Calculated properties

At the r2SCAN+D4 level, BiY2O2 (#139) shows a theoretical band gap Eg of 0.00 eV. In the lab, it shows a band gap of 0 eV (a metal, no gap).

According to HSE06, Sn4Sr3Se (#140) has a theoretical band gap Eg of 0.00 eV.